Simulation summary

1. ordered WGe0.5Si1.5 (010) [Amm2, #38], 6.9 Å thick: DFT (LDA) (remark: doubtful: it includes the strain energy of another functional's geometry) γ_surf 2.51 J/m2
2. InCuP2Se6 [P-31c, #163], nanosheet, layer count 1: PBE+D3 theoretical bandgap 0.61 eV
3. WMoN [R3m], (11-20) surface, 5.7 Å film: DFT (LDA) work function φ 4.46 eV
4. Na2HF (110) [P4/mmm, #123], 4.7 Å thick: PBEsol+D3(BJ) CBM depth below vacuum 0.72 eV
5. Al2PtTa (010) [Pmc21, #26], 17.0 Å thick: DFT-PBEsol work function φ 4.12 eV
6. ordered HgS0.8Te0.2 [I-4m2, #119], P_Te center, 1-in-5 replacement: DFT-PBEsol lattice parameter a 4.218 Å, length of lattice vector c 30.11 Å, mean distance between the dopant and its 4 nearest neighbours 2.459 Å, atomic volume change ΔΩ/Ω0 -1.529 %
7. Ga3PAs2 [Imm2, #44]: HSE06@PBE theoretical smallest valence-to-conduction band gap at the same k-point 1.736 eV
8. InHF2 [P4/mmm], O substituting for F, 12.5% O: DFT-PBE lattice parameter a 4.278 Å, length of lattice vector c 3.723 Å, mean distance between the dopant and its 2 nearest neighbours 2.150 Å, atomic volume change ΔΩ/Ω0 0.851 %
9. W2VGe2Si4 (010) [Fmmm, #69], 15.9 Å thick: PET-MAD-S 1.6 (machine-learned potential) γ_surf 1.82 J/m2
10. α-HgI2, nanosheet, 2 monolayers: MACE-MPA-0+D3(BJ) (machine-learned potential) cleavage energy Ecl 0.20 J/m2
11. Al, (0001) film, about 12 Å thick, with Co for the outermost Al: DFT-r2SCAN (remark: doubtful) work function φ 4.49 eV
12. ordered Ga0.75Al0.25As0.75Sb0.25 [Amm2, #38], Cd_Al center, 1-in-4 replacement: DFT-PBEsol theoretical ε(lowest unoccupied) − ε(highest occupied) 0.000 eV
13. Ag [Fm-3m], (110) surface, 7.1 Å film: DFT-PBE (remark: doubtful: it includes the strain energy of another functional's geometry) γ_surf 0.82 J/m2; vs lab value: Ag (Fm-3m): mean surface energy 1.14 J/m² (crystal-vapor)
14. CuPt-ordered In0.5Ga0.5Sb (11-20), 6.8 Å thick: DFT-PBE theoretical smallest valence-to-conduction band gap at the same k-point 0.449 eV; vs lab value: bulk In0.5Ga0.5Sb (alloy, F-43m): band gap 0.34 eV
15. Al2GaScP4 (110) [P4/mmm, #123], 5.2 Å thick: DFT-r2SCAN DOS within ~0.2 eV of EF 0.200 states/eV per atom
16. SnSi2GeO8 [P1]: DFT-PBEsol volume per atom 15.4 Å³/atom
17. CuAl2 [P-3m1, #164], Cu_Al[0] center, supercell of 27 atoms: DFT-PBE DOS within ~0.4 eV of EF 0.297 states/eV per atom
18. TiMo2 [Fmmm], (001) surface, 13.1 Å film: DFT-PBEsol γ_surf 2.88 J/m2
19. Al4CuRh (100) [I422, #97], 6.0 Å thick: revPBE (remark: doubtful: it includes the strain energy of another functional's geometry) γ_surf 1.56 J/m2
20. ScInAl2O6 [R3]: DFT-r2SCAN (remark: doubtful: it includes the strain energy of another functional's geometry) E_mix (ref. ScAlO3 and InAlO3, both R3c) 4.034 meV/atom
21. fluorite-type SrCl2 [Fm-3m], Br substituting for Cl, 1 in 16: MACE-MPA-0+D3(BJ) (machine-learned potential) ΔE_sub 0.52 eV
22. TiCoO3 [R-3, #148], Sn_Ti center, 1-in-8 replacement: DFT-r2SCAN cell spin magnetic moment 24 μ_B, highest spin moment of any atom 2.545 μ_B
23. HfWO4 (100) [Pmn21, #31], 6.1 Å thick: DFT-PBE average nearest-neighbor distance ⟨dNN⟩ 1.929 Å, separation of the film's two opposite outermost atomic planes 5.032 Å, shortest interatomic contact 1.868 Å
24. ZrO2 (100) [P42/nmc, #137], 9.0 Å thick: DFT-PBE (remark: doubtful: it includes the strain energy of another functional's geometry) γ_surf 1.40 J/m2; vs lab value: ZrO2 (tetragonal, P42/nmc): mean surface energy 0.9 J/m² (nanostructure, surface enthalpy, nanocrystalline samples, area from XRD crystallite size, oxide melt solution calorimetry)
25. CoPdNi [P-3m1], Zn substituting for Co, 25% Zn: DFT (LDA) DOS within ~0.4 eV of EF 1.239 states/eV per atom, spin polarization near EF -56.29 %, cell spin magnetic moment 8.289 μ_B, highest spin moment of any atom 1.781 μ_B
26. otavite (CdCO3) [R-3c, #167]: DFT-r2SCAN lattice parameter a 4.964 Å, length of lattice vector c 16.28 Å; vs lab value: a = 4.923, c = 16.287 Å (calcite type)
27. Co2Fe2Mn (001) [C2/m, #12], 8.9 Å thick: MEAM (force field) γ_surf 2.18 J/m2
28. PdHfSi, (001)-oriented film, ≈11 Å thick, Si → Pb substitution at the outermost Si sites: WC DOS within ~0.2 eV of EF 0.536 states/eV per atom
29. B2 AlPd [Pm-3m, #221]: DFT-PBEsol DOS within ~0.2 eV of EF 0.315 states/eV per atom, ⟨vF⟩ 10.49 10⁵ m/s
30. PbSnSi4C5Ge [Pm, #6]: DFT-PBE (remark: doubtful) DOS within ~0.4 eV of EF 0.131 states/eV per atom
31. ordered CuIn0.5Al0.5O2 [R-3m, #166], V_O[0] center (next to 1 Cu), supercell of 32 atoms: SCAN theoretical largest spacing between adjacent energy levels near the Fermi level 1.609 eV, theoretical ε(lowest unoccupied) − ε(highest occupied) 1.609 eV
32. Pt2VSi3 [Pmc21, #26], Vac_Pt[0] center (next to 2 Pt, 5 Si and 3 V), 24-atom cell, chemical potentials of the pure elements: DFT-r2SCAN (remark: doubtful: it includes the strain energy of another functional's geometry) defect formation energy 2.69 eV